First-principles data

| Compound | Symmetry | Functional | Result |
|---|---|---|---|
| ReP2O7 | P-1 | DFT-r2SCAN | conduction-band effective mass 4.20 m₀ |
| Sn2RbBrCl4 | I4/mcm | r²SCAN+rVV10 | electron density-of-states effective mass 1.3 m₀; effective density of states for electrons at T = 300 K 3.6e+19 cm⁻³; energy separation to the next conduction band 0.55 eV; effective hole mass 1.5 m₀; effective hole mass for density of states calculations 4.4 m₀; NV (300 K) 2.3e+20 cm⁻³ |
| Y-Cu-Ga compound Y2CuGa2 | P4/mbm | DFT-r2SCAN | mean atoms-in-molecules (AIM) charge on Y 1.51 e; mean atoms-in-molecules (AIM) charge on Cu -0.74 e; mean atoms-in-molecules (AIM) charge on Ga -1.14 e |
| rubidium lanthanum plutonium chloride RbLaPuCl6 | P-31c | r²SCAN+U | hull distance 49 meV per atom; ρ_calc 3.43 g/cm3 |